Calculated properties

When tetragonal CoSr2AsN (space group P4/mmm, No. 123) is calculated with r2SCAN, the D(EF) is 0.63 per eV per atom.

We ran r2SCAN on rhombohedral Al2Ag7Sr3 (space group R-3m, No. 166) and found that its ε1 at 633 nm is -15 and its absorptive part ε2 of the complex permittivity for 633 nm light is 10.

When orthorhombic CoMn5Ti6 (space group Immm, No. 71) is calculated with r2SCAN, the mean atomic volume is 13 Å³ per atom.

When triclinic K2Na2P4O12·2H2O (space group P-1, No. 2) is calculated with r²SCAN shifted to the HSE06 gap, the direct absorption edge (α = 1 μm⁻¹) is 7.95 eV, the theoretical onset energy in excess of the band gap Eg is 0.63 eV, the direct absorption edge (α = 10 μm⁻¹) is 9.05 eV, the α_dir(589 nm) is 0.00 per μm and the ideal solar conversion efficiency of a 0.5 micron thick PV cell without phonon-assisted absorption is 0.0 %.

We ran HSE06 on monoclinic Zn3Fe3As4O16 (space group P21/c, No. 14) and found that its size of the largest magnetic moment inside any iron atomic sphere is 3.44 μ_B.

We ran r²SCAN+rVV10 on triclinic C8H11NO7 (space group P-1, No. 2) and found that its mean Bader basin volume V_Bader of C is 7.8 Å^3, its mean Bader basin volume V_Bader of H is 2.7 Å^3, its mean Bader basin volume V_Bader of O is 16.3 Å^3 and its mean Bader basin volume V_Bader of N is 15.0 Å^3.

We ran r2SCAN on tetragonal Zn5Pt4Ni (space group P4/mmm, No. 123) and found that its closest Ni–Zn contact distance is 2.49 angstrom and its closest Pt–Zn contact distance is 2.65 angstrom.

We ran r2SCAN on orthorhombic RhSe2 (space group Pnnm, No. 58) and found that its mean Bader basin volume V_Bader of Rh is 16.0 Å^3 and its mean Bader basin volume V_Bader of Se is 20.9 Å^3.

When tetragonal Au5AgNb4 (space group P4/mmm, No. 123) is calculated with r2SCAN, the interband contribution to ε2 at 0.5 eV is 85, the interband contribution to ε2 at 0.75 eV is 56, the interband contribution to ε2 at 1 eV is 36, the interband contribution to ε2 at 1.25 eV is 33, the interband contribution to ε2 at 1.5 eV is 26 and the interband contribution to ε2 at 2 eV is 17.

When NbCoRhPt (space group Pmmm) is calculated with r2SCAN, the D(EF) is 0.31 per eV per atom.

We ran r²SCAN+rVV10 on orthorhombic ScPoI (space group Pmmn, No. 59) and found that its electron effective mass parallel to the layers is 0.63 m_e, its electron DOS mass mde is 1.7 m_e, its electron effective density of states (Nc) at room temperature is 5.4e+19 cm^-3, its gap to the next-higher conduction band is 0.00 eV, its effective hole mass is 0.36 m_e and its in-plane mh* is 0.24 m_e.

When orthorhombic TaSc4N5 (space group Immm, No. 71) is calculated with r2SCAN, the average net Bader charge per Sc atom is 1.83 e, the average net Bader charge per Ta atom is 2.16 e and the average net Bader charge per N atom is -1.89 e.